{"formula": "monoclinic KLaMgTeO6", "sg": "No. 11", "xc": "HSEsol", "calculated smallest direct band-gap energy E_g,dir [eV]": 4.75, "calculated E_g (with SOC) [eV]": 4.75, "mass density [g cm⁻³]": 5.80, "energy relative to competing phases [meV atom⁻¹]": -47}
{"formula": "Li2MgTi3O8", "sg": "P63mc", "xc": "HSE06", "calculated smallest direct band-gap energy E_g,dir [eV]": 4.17}
{"formula": "monoclinic K2La2Zr3O10", "sg": "No. 14", "xc": "HSE06", "calculated smallest direct band-gap energy E_g,dir [eV]": 5.26}
{"formula": "tetragonal BaNd2Sc2O7", "sg": "No. 136", "xc": "HSE06", "remark": "4f levels left out", "calculated smallest direct band-gap energy E_g,dir [eV]": 5.28, "calculated E_g (with SOC) [eV]": 5.15}
{"formula": "HfSnO3", "sg": "R-3", "xc": "HSE06", "calculated smallest direct band-gap energy E_g,dir [eV]": 4.52, "calculated E_g (with SOC) [eV]": 3.63, "mass density [g cm⁻³]": 5.88, "energy relative to competing phases [meV atom⁻¹]": 102}
{"formula": "monoclinic Ba7Hf4O13(O2)2", "sg": "No. 15", "xc": "HSE06", "calculated smallest direct band-gap energy E_g,dir [eV]": 5.15}
{"formula": "cubic AgAl5Se4S4", "sg": "No. 216", "xc": "HSE06", "calculated smallest direct band-gap energy E_g,dir [eV]": 2.63, "mass density [g cm⁻³]": 4.04}
{"formula": "cubic ScAlF6", "sg": "No. 225", "xc": "PBE0", "calculated smallest direct band-gap energy E_g,dir [eV]": 10.00, "mass density [g cm⁻³]": 2.77}